Q: What does GGA-PBEsol give for the (11-20) surface of TaCu in R-3m (9.7 Å film)?
A: The surface energy is 2.16 J/m².

Q: What does LDA give for the (11-20) surface plane of gallium aluminum antimonide (Ga2AlSb3) in P3m1 (8.6 Å film)?
A: The surface energy is 0.66 J/m².

Task: estimate the PBEsol+D3 result for the (11-20) surface plane of Mg3P2 (magnesium phosphide) in P-3m1 (8.3 Å film) (remark: doubtful: it includes the strain energy of another functional's geometry).
Answer: surface energy 1.22 J/m²

Q: What does PET-OMAD-S (machine-learned potential) give for the (11-20) surface of WMoN2 in P-6m2 (5.7 Å film)?
A: The surface energy is 1.97 J/m².